First-principles data

PET-OMat-S (machine-learned potential) run on hafnium tantalum nitride (HfTa₂N) [P4/nmm, tetragonal] (remark: without LO-TO splitting) finished: highest zone-center phonon frequency = 544 cm-1
GGA-PBEsol run on Ag3AuTeSe [R3], +1.6% biaxial strain in the (0001) plane (remark: without LO-TO splitting) finished: highest zone-center phonon frequency = 199 cm-1